Q: What does r²SCAN, with independent particles give for Pd3WTa4Se in P4/nmm?
A: The Im(ñ) of the film at 248 nm is 2.74 and the film n at 248 nm is 2.53.

Task: estimate the r²SCAN with the gap of HSE06, with independent particles result for AgLaCaSeS2 in Imm2.
Answer: Im(ñ) of the film at 248 nm 1.41 and film n at 248 nm 2.65

Q: What does r²SCAN, with independent particles give for La3NiRh2P3 in P63/mmc?
A: The Im(ñ) of the film at 248 nm is 1.69 and the film n at 248 nm is 2.27.

Q: What does r²SCAN with the gap of HSE06, with independent particles give for AuBiO2 in C2/c?
A: The Im(ñ) of the film at 248 nm is 1.16 and the film n at 248 nm is 2.84.

Task: estimate the r²SCAN with the gap of HSE06, with independent particles result for Cu4Si2SeS5 in P1.
Answer: Im(ñ) of the film at 248 nm 1.61 and film n at 248 nm 2.79

Q: What does r²SCAN+rVV10, with independent particles give for SnW3Ta4 in Im-3m?
A: The Im(ñ) of the film at 248 nm is 2.86 and the film n at 248 nm is 2.65.

Q: What does r²SCAN with the gap of HSE06, with independent particles give for ordered Ba0.5Sr0.5TiO3 in P4/mmm?
A: The Im(ñ) of the film at 248 nm is 0.86 and the film n at 248 nm is 2.89.

Task: estimate the r²SCAN+rVV10 with the gap of HSE06, with independent particles result for chalcopyrite LiGaTe2 in I-42d.
Answer: Im(ñ) of the film at 248 nm 1.63 and film n at 248 nm 2.80

Q: What does r²SCAN with the gap of HSE06, with independent particles give for WTmB4 in Pbam?
A: The Im(ñ) of the film at 248 nm is 2.00 and the film n at 248 nm is 2.66.

Q: What does r²SCAN, with independent particles give for Y3NaSe4 in R-3m?
A: The Im(ñ) of the film at 248 nm is 1.29 and the film n at 248 nm is 2.65.

Q: What does r²SCAN+U with the gap of HSE06, with independent particles give for MoHfLi2O6 in R3?
A: The Im(ñ) of the film at 248 nm is 1.72 and the film n at 248 nm is 2.77.

Task: estimate the r²SCAN+rVV10 with the gap of HSE06, with independent particles result for SnBeLi2Te4 in I-4.
Answer: Im(ñ) of the film at 248 nm 1.58 and film n at 248 nm 2.78

Q: What does r²SCAN with the gap of HSE06, with independent particles give for In4Na16GeTe12 in I23?
A: The Im(ñ) of the film at 248 nm is 1.70 and the film n at 248 nm is 2.57.

Task: estimate the r²SCAN, with independent particles result for BeIr2BaB in I4mm.
Answer: Im(ñ) of the film at 248 nm 1.49 and film n at 248 nm 2.10

Task: estimate the r²SCAN+rVV10 with the gap of HSE06, with independent particles result for Sn3PbTe4 in Pm-3m.
Answer: Im(ñ) of the film at 248 nm 1.98 and film n at 248 nm 0.53

Q: What does r²SCAN with the gap of HSE06, with independent particles give for NbZr2O2N3 in Cmc21?
A: The Im(ñ) of the film at 248 nm is 1.11 and the film n at 248 nm is 2.70.